Computed values

Calculations on monoclinic LiSO₃Cl (C2/m, #12) with r2SCANh yield a volume of 17.2 Å³/atom. With HSE06, we obtain for ZnBe3Te4 (P-43m) a volume of 23.9 Å³/atom. Calculations on rhombohedral intermetallic Pr₃Rh₇Pd₂ (R-3m, #166) with r²SCAN yield a volume of 18.1 Å³/atom. Calculations on orthorhombic yttrium zinc nitride (Y₂ZnN) (Cmcm, #63) with r²SCAN yield a volume of 18.8 Å³/atom. With r²SCAN, we obtain for monoclinic scandium sulfide (Sc₅S₇) (C2/m, #12) a volume of 19.3 Å³/atom. Calculations on cubic intermetallic Pd₂HfIn (Fm-3m, #225) with r²SCAN yield a volume of 17.5 Å³/atom. Calculations on orthorhombic erbium platinum silicide (Er₃Pt₂Si₃) (Cmcm, #63) with r²SCAN yield a volume of 19.0 Å³/atom. Calculations on tetragonal cerium bismuth oxide (Ce₃BiO₄) (P4/mmm, #123) with r²SCAN yield a volume of 18.9 Å³/atom. Calculations on Ni3Pd4 (C2/m) with r²SCAN yield a volume of 13.3 Å³/atom. Calculations on monoclinic MoTbO₄F (P2₁/c, #14) with HSE06 yield a volume of 14.2 Å³/atom. Calculations on GaS2 (P-1) with r2SCAN+D4 yield a volume of 22.4 Å³/atom. Calculations on monoclinic cobalt zirconium selenide (CoZr₂Se₄) (C2/m, #12) with r²SCAN yield a volume of 21.2 Å³/atom. With r²SCAN, we obtain for tetragonal rhodium zinc germanide (Rh₄Zn₃Ge) (P4/mmm, #123) a volume of 13.3 Å³/atom. Calculations on MnFeB3 (Cmcm) with r²SCAN yield a volume of 7.9 Å³/atom. With HSE06, we obtain for cubic Si₇C (P-43m, #215) a volume of 17.2 Å³/atom. With r2SCAN+U+rVV10, we obtain for rhombohedral Sr₂Fe₃SbP₆O₂₄ (R3, #146) a volume of 12.4 Å³/atom. With r²SCAN, we obtain for triclinic cerium hafnium oxide (CeHf₃O₈) (P-1, #2) a volume of 12.2 Å³/atom. With r²SCAN, we obtain for orthorhombic intermetallic Pd₃Cu₁₃ (Amm2, #38) a volume of 12.2 Å³/atom. Calculations on rhombohedral YScB₂O₆ (R-3, #148) with r²SCAN yield a volume of 10.9 Å³/atom. Calculations on Pb2MnWO6 (Fm-3m) with r2SCAN+U yield a volume of 13.3 Å³/atom. With r²SCAN, we obtain for rhombohedral intermetallic Zr₂NiGa₃ (R-3m, #166) a volume of 16.1 Å³/atom. With r²SCAN, we obtain for Sc2PtGe (Amm2) a volume of 18.9 Å³/atom. With r2SCAN+rVV10, we obtain for tetragonal mercury cadmium tin antimonide (HgCdSn₂Sb₄) (I-4, #82) a volume of 34.4 Å³/atom. With r²SCAN, we obtain for tetragonal magnesium cadmium zinc selenide (MgCdZn₂Se₄) (I-42m, #121) a volume of 25.0 Å³/atom.